DFT results

rev-vdW-DF2 predicts that WCl5 adsorbed on bare Rh(111) (coverage 1.01 per nm², intact) (remark: the clean slab may have lower forms; at best metastable, as a reacted form is lower in r2SCAN+rVV10) has a d_min(W_ads-Rh_surf) of 2.46 Å.